Simulation summary

[scalar-relativistic r²SCAN] isolated neutral Ga–As diatomic system, lowest state found, V(r)/(Z_1Z_2e²/4πε_0r) (remark: not checked against measurements): screening function φ(1.2 Å) = 0.00323, screening function φ(1.3 Å) = 0.00218, screening function φ(1.4 Å) = 0.00144, screening function φ(1.5 Å) = 0.000910, screening function φ(1.6 Å) = 0.000528, screening function φ(1.8 Å) = 7.54e-05
[scalar-relativistic r²SCAN] isolated neutral Ca–Cu diatomic system, lowest state found, V(r)/(Z_1Z_2e²/4πε_0r) (remark: not checked against measurements): screening function φ(1.8 Å) = 0.000205, screening function φ(2 Å) = -0.000142, screening function φ(2.2 Å) = -0.000364
[scalar-relativistic r²SCAN] isolated neutral P–Zr diatomic system, lowest state found, V(r)/(Z_1Z_2e²/4πε_0r) (remark: not checked against measurements): screening function φ(0.5 Å) = 0.0674, screening function φ(0.6 Å) = 0.0457, screening function φ(0.7 Å) = 0.0329, screening function φ(0.8 Å) = 0.0246
[scalar-relativistic r²SCAN] isolated neutral Mo–Rh diatomic system, lowest state found, V(r)/(Z_1Z_2e²/4πε_0r) (remark: not checked against measurements): screening function φ(1.3 Å) = 0.00184, screening function φ(1.4 Å) = 0.00111, screening function φ(1.5 Å) = 0.000622, screening function φ(1.6 Å) = 0.000302, screening function φ(1.8 Å) = -2.69e-05, screening function φ(2 Å) = -0.000147
[scalar-relativistic r²SCAN] isolated neutral Ar–Hf diatomic system, lowest state found, V(r)/(Z_1Z_2e²/4πε_0r) (remark: not checked against measurements): screening function φ(0.7 Å) = 0.0212, screening function φ(0.8 Å) = 0.0148, screening function φ(0.9 Å) = 0.0105
[scalar-relativistic r²SCAN] isolated neutral Ba–Os diatomic system, lowest state found, V(r)/(Z_1Z_2e²/4πε_0r) (remark: not checked against measurements; lacks spin-orbit coupling, which matters here): screening function φ(2 Å) = -3.77e-05, screening function φ(2.2 Å) = -9.69e-05
[scalar-relativistic r²SCAN] isolated neutral Ne–Xe diatomic system, lowest state found, V(r)/(Z_1Z_2e²/4πε_0r) (remark: this method missed its lab check on noble gases' repulsion below 80 eV): screening function φ(1.1 Å) = 0.00884, screening function φ(1.2 Å) = 0.00652, screening function φ(1.3 Å) = 0.00496, screening function φ(1.4 Å) = 0.00386, screening function φ(1.5 Å) = 0.00304, screening function φ(1.6 Å) = 0.00241
[scalar-relativistic r²SCAN] isolated neutral Ru–Tl diatomic system, lowest state found, V(r)/(Z_1Z_2e²/4πε_0r) (remark: not checked against measurements; lacks spin-orbit coupling, which matters here): screening function φ(1.8 Å) = 0.000294, screening function φ(2 Å) = 7.81e-05, screening function φ(2.2 Å) = -2.47e-05, screening function φ(2.4 Å) = -6.69e-05
[scalar-relativistic r²SCAN] isolated neutral Hg–Bi diatomic system, lowest state found, V(r)/(Z_1Z_2e²/4πε_0r) (remark: not checked against measurements): screening function φ(1 Å) = 0.00449, screening function φ(1.1 Å) = 0.00318
[scalar-relativistic r²SCAN] isolated neutral Na–Cs diatomic system, lowest state found, V(r)/(Z_1Z_2e²/4πε_0r) (remark: not checked against measurements): screening function φ(0.2 Å) = 0.243, screening function φ(0.25 Å) = 0.187, screening function φ(0.3 Å) = 0.149, screening function φ(0.4 Å) = 0.0983, screening function φ(0.45 Å) = 0.0800, screening function φ(0.5 Å) = 0.0660
[scalar-relativistic r²SCAN] isolated neutral Nb–Sb diatomic system, lowest state found, V(r)/(Z_1Z_2e²/4πε_0r) (remark: not checked against measurements): screening function φ(2.4 Å) = -0.000190
[scalar-relativistic r²SCAN] isolated neutral N–Ru diatomic system, lowest state found, V(r)/(Z_1Z_2e²/4πε_0r) (remark: not checked against measurements): screening function φ(0.15 Å) = 0.342, screening function φ(0.2 Å) = 0.268, screening function φ(0.25 Å) = 0.211, screening function φ(0.3 Å) = 0.165, screening function φ(0.35 Å) = 0.131, screening function φ(0.4 Å) = 0.105
[scalar-relativistic r²SCAN] isolated neutral Kr–Lu diatomic system, lowest state found, V(r)/(Z_1Z_2e²/4πε_0r) (remark: not checked against measurements): screening function φ(3.75 Å) = 1.66e-06
[scalar-relativistic r²SCAN] an isolated pair of neutral V and Ni atoms, lowest electronic state found, the interaction energy over the bare nuclei's repulsion (remark: not checked against measurements; r2SCAN's free V atom has a configuration that isn't the lowest in CCSD(T)): screening function φ(1.4 Å) = 0.000774, screening function φ(1.5 Å) = 0.000337, screening function φ(1.6 Å) = 4.57e-05, screening function φ(1.8 Å) = -0.000283, screening function φ(2 Å) = -0.000422
[scalar-relativistic r²SCAN] isolated neutral As–Nb diatomic system, lowest state found, V(r)/(Z_1Z_2e²/4πε_0r) (remark: not checked against measurements): screening function φ(1.3 Å) = 0.00288, screening function φ(1.4 Å) = 0.00195, screening function φ(1.5 Å) = 0.00128, screening function φ(1.6 Å) = 0.000785, screening function φ(1.8 Å) = 0.000101, screening function φ(2 Å) = -0.000234
[scalar-relativistic r²SCAN] isolated neutral Kr–Hg diatomic system, lowest state found, V(r)/(Z_1Z_2e²/4πε_0r) (remark: not checked against measurements): screening function φ(0.8 Å) = 0.0125, screening function φ(0.9 Å) = 0.00872, screening function φ(1 Å) = 0.00609, screening function φ(1.1 Å) = 0.00430, screening function φ(1.2 Å) = 0.00309, screening function φ(1.3 Å) = 0.00224